We ran DSH on CdGeO3 perovskite (Pnma) and found that its calculated band gap is 3.62 eV. We ran RS-DDH on AsBeRb (P63/mmc, hexagonal) (in the RbBeP lattice) and found that its calculated band gap is 1.30 eV. We ran HISS on GaSn3 (Pm-3m, cubic) (in the Cu3Ga lattice) and found that its calculated band gap is 0.00 eV. We ran HSE06 on InAl5P2Bi4 (Cm) and found that its calculated band gap is 0.00 eV. When C20H18F2N2O4 (P-1) (at 0.5 GPa) is calculated with HSE06+D3(BJ) (remark: doubtful: the cell isn't fully relaxed), the calculated band gap is 2.23 eV. We ran HSE06 on TaRu5Si4 (P4/mmm) and found that its calculated band gap is 0.00 eV. We ran PBEsol on Sc7AlN8 (Imm2) (at 8 GPa) and found that its calculated band gap is 0.45 eV. We ran B3LYP on C2CdN2S2 (C2/c, monoclinic) (in the CaC2N2S2 lattice) and found that its calculated band gap is 2.78 eV. We ran HSE06 on GeMo3Nb3Pb (R3, rhombohedral) (+3% [0001] uniaxial strain, lateral dimensions fixed) and found that its calculated band gap is 0.00 eV. We ran PBE0@PBE on Ag3As2K3 (R-3m, rhombohedral) and found that its calculated band gap is 2.45 eV. When BrOSc (Pmmn, orthorhombic) is calculated with DSH, the calculated band gap is 6.45 eV. When Rb2SrZn2S4 (C2/m) (on the lattice of Cs2SrZn2S4) is calculated with HSE06, the calculated band gap is 3.23 eV. We ran r2SCAN on Ag2Ba3Sb4 (C2/m, monoclinic) ([001], [010] shear strain component = +1.5%) and found that its calculated band gap is 0.00 eV. When C22H18N2O2S4 (P21/c) is calculated with r2SCAN+D3(BJ), the calculated band gap is 1.49 eV. When CGaHf3 (Pm-3m, cubic) is calculated with LDA, the calculated band gap is 0.00 eV. We ran LAK on BrCl5Cs2KW (I4mm, tetragonal) and found that its calculated band gap is 0.00 eV. We ran r2SCAN on BaCuPb2 (Cmcm, orthorhombic) and found that its calculated band gap is 0.00 eV. We ran vdW-DF-cx on Cl2HIn (P21/m, monoclinic) and found that its calculated band gap is 2.69 eV. We ran r2SCAN on Ge2NbSi2W (C2/m, monoclinic) and found that its calculated band gap is 0.00 eV. We ran HSE12s on C3N (Cmmm) and found that its calculated band gap is 0.00 eV. When As2BaO8Ti (P-3, trigonal) (+4.5% (0001) biaxial strain) is calculated with PBEsol, the calculated band gap is 2.62 eV. When SrMgZnF6 (P312) is calculated with DSH, the calculated band gap is 11.86 eV. When 27H-SiC (P3m1) is calculated with PBEsol, the calculated band gap is 1.85 eV. In experiments on SiC (6H, P63mc), the band gap is 3.03 eV (300 K). When CSe2 (P42/mnm, tetragonal) (under 4 GPa pressure) is calculated with LDA, the calculated band gap is 0.92 eV.